Simulation summary

hybrid DFT (HSE06) run on α-aluminum(III) oxide in R-3c, O-site P (remark: an unsure finite-size correction; the carriers may be the host's own; a charge may not be stable; the host's gap may be too narrow; not checked against measurements) finished: transition level above valence band (+7/+5) = 0.78 eV, transition level below conduction band (+7/+5) = 7.33 eV
rev-vdW-DF2//r2SCAN+rVV10 run on Cl-adsorbed Cu(110) (θ = 5.6 Cl/nm², initially adsorbate-free surface), removal of one surface atom as Cu(g), cell area 0.72 nm² (remark: not checked against measurements; an upper bound) finished: removal energy (at the easiest site found, with any ligands taken from the surface) = 4.08 eV
DFT (r2SCAN) run on wurtzite gallium mononitride, Ir interstitial, most stable configuration of each charge state (remark: not checked against measurements) finished: lowest principal value of the elastic dipole (positive if it expands the crystal) (charge 0) = 23.6 eV, middle principal value of the elastic dipole (positive if it expands the crystal) (charge 0) = 27.8 eV, highest principal value of the elastic dipole (positive if it expands the crystal) (charge 0) = 34.2 eV
r2SCAN+rVV10 run on substrate-free HfO2 film 8 cation layers thick, cut parallel to the (011) plane of the monoclinic P21/c crystal, under -1.5% biaxial strain, clean surfaces (remark: not checked against measurements) finished: mean cation Bader charge in cation layer 1 (counted from the surface, mean of both faces) = 2.58 e, mean cation Bader charge in cation layer 2 (counted from the surface, mean of both faces) = 2.62 e, mean cation Bader charge in cation layer 3 (counted from the surface, mean of both faces) = 2.65 e, mean cation Bader charge in cation layer 4 (counted from the surface, mean of both faces) = 2.65 e
RPBE run on H2S adsorbed on bare NiAl(110), coverage 1.08 per nm², intact (remark: the same calculation in r2SCAN+rVV10 missed its lab check) finished: adsorption energy (negative if bound) = 0.02 eV
ωB97M-V/SMD//B3LYP-D4 run on aqueous ZrF3-OZr(OH)3 + H2O2 reaction (Zr–O cleaved, etchant O–O bond preserved, ZrO2 cluster model), microsolvated by 3 extra waters, 1 mol/L etchant, metal binds the entering ligand first (remark: this method missed its lab check; the metal has fewer neighbors than in many solids, so may react far more easily than its film; the metal may hold too few waters; ωB97M-V's barriers on metals are below measured ones; forms with a further bridge, which can be much lower, were left out) finished: Gibbs energy barrier at 25 °C (largest rise from the reactants or any minimum reached first) = 46.1 kJ/mol, log10 of the Eyring rate per bond in s⁻¹ (25 °C, 1 mol/L of etchant) = 4.7
r2SCAN+rVV10 with HSE06 band edges run on AlSb (aluminium antimonide) in F-43m, Al-site Co (remark: spin-orbit coupling matters here, and is left out; less sure for a partly filled d or f shell; this method missed its lab check) finished: transition level above valence band (0/-1) = 0.22 eV, transition level below conduction band (0/-1) = 1.54 eV
DD-PBE0 on HSE06 geometries run on alpha-quartz silicon(IV) oxide, pair made of a F interstitial and Si-site Sn, charge 0, spin 1/2, about C1 symmetry, nucleus: Si with 4 O at 1.60 to 1.62 Å, 3.81 Å from the atom with the most spin (remark: HSE06, which gave the structure, may spread the hole too far; the isotropic part lacks core polarization) finished: isotropic ²⁹Si hyperfine coupling a = 0.30 MHz, axial ²⁹Si hyperfine coupling b (A∥ = a + 2b) = -0.35 MHz
HISS run on cubic gallium monoarsenide, Ga-site Re, M_tot = 1 μ_B at q = +1, M_tot = 0 μ_B at q = 0 (remark: such values missed their lab check) finished: vertical emission energy if radiative (electron capture at charge +1) = 1.26 eV, vertical photoionization energy (electron release from charge 0) = 1.42 eV, vertical emission energy if radiative (hole capture at charge 0) = 0.30 eV, vertical photoionization energy (hole release from charge +1) = 0.46 eV
DFT-LDA run on vacancy-compensated Fe-doped Pca2₁ HfO2, Fe on 6.25% of cation sites and vacancies on 1.56% of O sites, at zero stress, single quasirandom Hf30Fe2O63 supercell without domain walls, tensor axes: 1 long axis, 3 along P (P = 0 in fluorite) (remark: not checked against measurements) finished: piezoelectric constant d33 = -2.7 pm/V, piezoelectric constant d31 = -3.2 pm/V, piezoelectric constant d32 = -2.0 pm/V, piezoelectric constant d15 = -3.2 pm/V, piezoelectric constant d24 = 7.7 pm/V, piezoelectric constant d33,f of a clamped film (along c) = -4.37 pm/V
CCSD(T)-corrected RPA+rSE//r2SCAN+rVV10 run on HF on β-Si3N4(0001) terminated by 6.0 Si-H plus 6.0 NH per nm², associative (non-dissociative) adsorption at 0.67 nm⁻² (remark: not checked against measurements) finished: adsorption energy (negative if bound) = -0.36 eV
LAK on r2SCAN geometries run on low-density a-InGaZnO4 model with ρ = 5.24 g·cm⁻³, O atom (bonded to 3 In and 1 Zn; 3.89 Å from the defect) at an O vacancy (charge +2; the missing O was bonded to 1 In, 1 Ga and 1 Zn; nearest metals In at 2.6 Å, Zn at 2.9 Å and Zn at 3.4 Å) (remark: such values missed their lab check; a learned potential made the glass; includes a lasting rearrangement of the glass) finished: quadrupole coupling C_Q of ¹⁷O = 3.90 MHz
rev-vdW-DF2 run on I-transfer step from adsorbed SiH2I2 to the Mo(110) surface, SiH2I2* → SiH2I* + I* (remark: this method missed its lab check; it probably has a faster way to split; no saddle, as the path falls straight to the products; a reactant or product has no intact minimum; further bonds break past the saddle) finished: energy of the proposed path's top relative to the gas-phase reactant = -3.86 eV
PBE0-D3(BJ)/SMD//B3LYP-D4 with no outer waters run on the aqueous conversion of [Hg(C2H8N2)(H2O)3]²⁺ (distorted square pyramidal, singlet, ligand bound by 2 amine N) to [Hg(C2H9N2)(OH)]²⁺ (linear, singlet, ligand bound by 1 amine N, protonated at amine N), balanced by liquid water; ligand, in any protonation state: ethylenediamine (remark: not checked against measurements) finished: standard Gibbs energy change at 25 °C = -23.3 kJ/mol
PBEsol on rescaled r2SCAN geometries (VASP) run on InAs in F-43m, Si on As's site at the intrinsic stacking fault on (111), charge -1, relative to its site in the bulk on the polar fault's lower-energy side (remark: not checked against measurements; uncertain by about 0.005 eV from the potential step across the fault) finished: site energy (0.4 Å from the fault's middle towards the anion face, in hexagonal stacking) = 0.030 eV, site energy (3.1 Å from the fault's middle towards the cation face, in hexagonal stacking) = 0.036 eV, site energy (4.0 Å from the fault's middle towards the anion face, in cubic stacking) = 0.008 eV
DFT (r2SCAN) run on La-for-Si substitution in the Mo(110)/a-SiO2/Mo(110) stack (excess O: 1.8 nm⁻²), 4-fold O-coordinated site in a-SiO2, 7.2 Å from the electrode's outermost plane at interface 1, 8.9×10¹³ cm⁻² (remark: one site in one model) finished: number of Bader electrons that the electrode gains from the defect = 0.00, Bader charge of the La atom = 2.22 e, length of the La atom's shortest bond, to O = 2.15 Å
r2SCAN + T-matrix and Boltzmann transport run on B3 aluminium arsenide, Al-site Co, defect density 1e20 cm-3, -1 charge state, 3 unpaired spins, electron-phonon scattering not included (remark: this method missed its lab check on dopants that give free carriers; the defect's scattering is probably a little low; leaves out scattering by the defect's spin or reorientation) finished: mean phonon-defect scattering rate (0.5 THz) = 0.0071 ns⁻¹, mean phonon-defect scattering rate (1 THz) = 0.13 ns⁻¹, mean phonon-defect scattering rate (1.5 THz) = 0.87 ns⁻¹, mean phonon-defect scattering rate (2 THz) = 4.4 ns⁻¹, mean phonon-defect scattering rate (3 THz) = 29 ns⁻¹, mean phonon-defect scattering rate (4 THz) = 25 ns⁻¹
scalar-relativistic r2SCAN run on isolated neutral Te–Ir atom pair, spin-polarized (unrestricted), lowest state found finished: net number of unpaired spins (0.4 Å apart) = 1, net number of unpaired spins (0.45 Å apart) = 1, net number of unpaired spins (0.5 Å apart) = 1, net number of unpaired spins (0.7 Å apart) = 1, net number of unpaired spins (0.8 Å apart) = 1, net number of unpaired spins (0.9 Å apart) = 1
rev-vdW-DF2//r2SCAN+rVV10 run on amorphous WO3, OH coverage 4.1 nm⁻² (native WOx model), reaction Ru(cymene)(chd) → C16H21Ru* + H* (by C-H scission; Ru(cymene)(chd) = (1,3-cyclohexadiene)(p-cymene)ruthenium), supercell area of 1.46 nm² (remark: r2SCAN+rVV10 missed its lab check on barriers; a lower path may exist; an electron probably moves on adsorption; one patch of a glass that a learned potential made; the adsorbed molecule is an ion) finished: activation barrier (from the adsorbed state) = 1.49 eV
PBEsol ΔSCF on HSE06 geometries run on Si(001) channel with Al-doped HfO2/SiO2 as gate dielectric, mean line of the regular Si atoms inside the amorphous SiO2 on the channel's upper face in a stack (remark: one small model of the interface; the frozen core made Si's shifts 12% too large in test molecules; includes this model's interface dipole) finished: core-level Si 2p binding-energy shift (relative to the mean line inside the Si) = 3.23 eV
RPBE ΔSCF on r2SCAN+rVV10 geometries run on bare RuAl(110), C atom (bonded to H, 2 C and Zr; one of 5 alike) of intact adsorbed ZrCp(NMe2)3, coverage 1.00 per nm² (remark: not checked against measurements; the hole is probably overscreened in this small cell; a charge-transfer final state, so the main line may lie higher) finished: core-level C 1s binding-energy shift (relative to C bonded to H, 2 C and Zr in gaseous ZrCp(NMe2)3, after adding the adsorbate-free surface's work function) = -0.24 eV
rev-vdW-DF2//r2SCAN+rVV10 run on clean C54-TiSi2(001), reaction [C2H5O]* + MoO2Cl2 → Cl* + [C2H5O]MoO2Cl at a full inhibitor layer of ethanol (bound by EtOH → C2H5O* + H*; 5.1 per nm²), supercell area of 1.57 nm² (remark: not checked against measurements; other bonds change too; the slab has a lower form) finished: reaction energy (from the separated reactants to the adsorbed products) = -0.48 eV, reaction energy (from the separated reactants to the separated products) = -0.07 eV
DD-RSH-CAM run on wurtzite ZnO in P63mc, interstitial Ta (remark: this charge state isn't settled) finished: distance from the Ta atom to its nearest neighbour, O (charge +5) = 1.95 Å, distance from the Ta atom to its nearest neighbour, O (charge +4) = 1.95 Å
r2SCAN+rVV10 run on initially clean bixbyite In2O3(111) with 6.8 O atoms per nm² each replaced by 2 Cl, cell area 1.78 nm² (remark: a rebuilt layer, which a real surface needn't reach) finished: number of broken back bonds in the cell = 5
scalar-relativistic CCSD(T) run on isolated neutral Br–Y atom pair, lowest potential curve found, separated-atom asymptote set to zero (remark: not checked against measurements; less sure, as one determinant describes the pair poorly) finished: interaction energy (1.2 Å apart) = 83.90 eV
PBEsol ΔSCF on r2SCAN+rVV10 geometries run on Ir(111), with a quarter layer of O in fcc hollows (2×2), Si atom (bonded to 2 H and 2 I, and to O of the surface) of intact adsorbed SiH2I2, coverage 0.98 per nm² (remark: its lab check passed, but had no case like this; at best metastable, as a reacted form is lower) finished: core-level Si 2p3/2 binding energy (from the Fermi level, calibrated to one measured line) = 100.52 eV
HSE06 on r2SCAN geometries run on a-InGaZnO (In:Ga:Zn = 2:1:2), O atom (bonded to 1 In and 3 Zn at 1.95 to 2.20 Å), quenched, defect-free, sample ID 3 (remark: such values missed their lab check; a learned potential made the glass; the sign means little, as η is near 1) finished: quadrupole coupling C_Q of ¹⁷O = -1.92 MHz
r2SCAN+rVV10 run on bare Ru(0001), bis(ethylcyclopentadienyl)ruthenium adsorbed on a full inhibitor layer of diethyl disulfide (bound by Et2S2 → 2 C2H5S*; 2.5 per nm²), 1.57 nm² cell finished: shortest distance from the molecule's H to an inhibitor's H = 2.28 Å, height of the precursor's Ru above the undisturbed layer's top heavy atom = 3.3 Å, net Bader charge of the adsorbed molecule = 0.01 e
a collision-limit estimate on ωB97M-V//PBE0-D3(BJ) run on gas-phase reaction ZnMe(OSiMe3) → ZnMe + OSiMe3 (remark: not checked against measurements; unsure, as CCSD(T) disagrees) finished: log10 of an upper bound on the high-pressure rate constant in s⁻¹ (200 °C) = -31.6, log10 of an upper bound on the high-pressure rate constant in s⁻¹ (300 °C) = -22.9, log10 of an upper bound on the high-pressure rate constant in s⁻¹ (400 °C) = -16.9
hybrid DFT (HSE06) run on 3C-carborundum in F-43m, pair made of the Si vacancy and the C vacancy, 3C polytype, charge -1, spin 1/2, about Cs symmetry, nucleus: C with 3 Si at 1.83 Å, with the most spin finished: isotropic ¹³C hyperfine coupling a = 135 MHz, axial ¹³C hyperfine coupling b (A∥ = a + 2b) = 57.4 MHz, net spin on the atom (in its Voronoi cell) = 0.665 electrons, net s spin on the atom (in its PAW sphere) = 0.030 electrons, net p spin on the atom (in its PAW sphere) = 0.328 electrons
DFT (PBEsol) run on AlN, layered hexagonal structure, planar layers (constrained), in-plane lattice fixed to that of wurtzite (0001) at 0% biaxial strain (remark: not checked against measurements) finished: lattice constant a = 3.113 Å, lattice constant c = 4.396 Å
HISS run on interstitial O near the interface of amorphous Al2O3 on amorphous InGaZnO4, 2.3 Å into the amorphous Al2O3 from interface 1, bonded to 1 Al + 1 In + 1 O at charge +1, bonded to 2 Al + 1 In at charge -2, Fermi level at the VBM of amorphous InGaZnO4, against O2 molecules (remark: one site in one model; includes a wider rearrangement of the stack; not converged with the cell's size; not checked against measurements) finished: formation energy (charge 0) = 1.04 eV, formation energy (charge -2) = 5.11 eV